First-principles data

According to DFT (PBE), LaYS₃ (lanthanum yttrium sulfide) (space group P3m1, #156) has a lowest optical phonon at the zone centre (negative if imaginary) of 78.46 cm⁻¹. According to SevenNet-0 (machine-learned potential), Ca2WTeO8 (space group I-4) has a lowest optical phonon at the zone centre (negative if imaginary) of 73.38 cm⁻¹. At the DFT (PBEsol) level, ZrBeSi (space group P6₃/mmc, #194) (-2% biaxial strain in the (11-20) plane) shows a lowest optical phonon at the zone centre (negative if imaginary) of 192.1 cm⁻¹. According to PET-OMat-S (machine-learned potential), Ag2CeAs2 (space group P-3m1) has a lowest optical phonon at the zone centre (negative if imaginary) of 69.61 cm⁻¹. According to PET-OMat-S (machine-learned potential), Cd₃B₂Ge₃C₂ (space group P-6m2, #187) has a lowest optical phonon at the zone centre (negative if imaginary) of -227.1 cm⁻¹. According to DFT (PBEsol), ordered W₀.₅Mo₀.₅ (space group Cmmm, #65) (+2.4% biaxial strain in the (100) plane) has a lowest optical phonon at the zone centre (negative if imaginary) of 140.6 cm⁻¹. According to MACE-MPA-0 (machine-learned potential), PbBeS₂ (space group P3m1, #156) (remark: doubtful: it relaxed to a cell whose proportions differ from the given one's by over 8%) has a lowest optical phonon at the zone centre (negative if imaginary) of 58.76 cm⁻¹. According to SevenNet-l3i5+D3(BJ) (machine-learned potential), K2AuF5 (space group Cmcm) has a lowest optical phonon at the zone centre (negative if imaginary) of 19.94 cm⁻¹. At the revPBE level, ordered Si₀.₅Ge₀.₂₅Sn₀.₂₅ (space group P-4m2, #115) (+1% biaxial strain in the (001) plane) shows a lowest optical phonon at the zone centre (negative if imaginary) of 82.71 cm⁻¹. At the PET-MAD-S 1.6 (machine-learned potential) level, MgZrRuIn (space group P4mm, #99) shows a lowest optical phonon at the zone centre (negative if imaginary) of 104.7 cm⁻¹. At the r2SCAN+D3(BJ) level, a 2D slab of SnS₂ (tin disulfide) (+2% uniaxial strain along a shortest lattice vector) shows a lowest optical phonon at the zone centre (negative if imaginary) of 197.0 cm⁻¹. At the PET-OMAD-S+D3(BJ) (machine-learned potential) level, calomel (mercurous chloride) shows a lowest optical phonon at the zone centre (negative if imaginary) of 37.11 cm⁻¹. According to PET-OMat-S (machine-learned potential), Co₃Pd₂Ni₂ (space group R3m, #160) has a lowest optical phonon at the zone centre (negative if imaginary) of 52.50 cm⁻¹. At the PET-MAD-S 1.6 (machine-learned potential) level, Cs3ClBr2 (space group P-6m2) shows a lowest optical phonon at the zone centre (negative if imaginary) of 33.60 cm⁻¹. According to r2SCAN+D3(BJ), Li₂AuAs (space group Fm-3m, #225) has a lowest optical phonon at the zone centre (negative if imaginary) of 86.57 cm⁻¹. At the CHGNet 0.3.0 (machine-learned potential) level, ordered Si₀.₅Ge₀.₅ (space group P2₁/m, #11) (-1.2% biaxial strain in the (001) plane) shows a lowest optical phonon at the zone centre (negative if imaginary) of 27.11 cm⁻¹. According to DFT (PBEsol), WMo₂ (space group P-3m1, #164) (+0.5% biaxial strain in the (0001) plane) has a lowest optical phonon at the zone centre (negative if imaginary) of 175.2 cm⁻¹. According to DFT-LDA, 1T-HfSe2 (space group P-3m1) (-1.5% uniaxial strain along [11-20], other dimensions held) has a lowest optical phonon at the zone centre (negative if imaginary) of 98.36 cm⁻¹. According to DFT (PBEsol), MgIn₂HfO₆ (space group P-3m1, #164) (+1.5% uniaxial strain along [11-20]) has a lowest optical phonon at the zone centre (negative if imaginary) of 64.89 cm⁻¹, a mean electronic relative permittivity of 4.899 and a long-wavelength refractive index (mean over directions) of 2.213. At the PET-MAD-S 1.6 (machine-learned potential) level, AgAu2Ga (space group F-43m) shows a lowest optical phonon at the zone centre (negative if imaginary) of 77.91 cm⁻¹. According to DFT (PBEsol), θ-CuGa₂ (+3% biaxial strain in the (001) plane) has a lowest optical phonon at the zone centre (negative if imaginary) of 71.49 cm⁻¹. At the PET-OMat-S (machine-learned potential) level, Ni₃Ag₃Bi₂ (space group Pm, #6) shows a lowest optical phonon at the zone centre (negative if imaginary) of 50.10 cm⁻¹. At the DFT (PBE) level, Al₃As₂Sb (space group P3m1, #156) shows a lowest optical phonon at the zone centre (negative if imaginary) of 53.47 cm⁻¹. According to DFT (PBE), YAg₂ (space group I4/mmm, #139) (+1.5% shear strain between [110] and [001]) has a lowest optical phonon at the zone centre (negative if imaginary) of 98.76 cm⁻¹.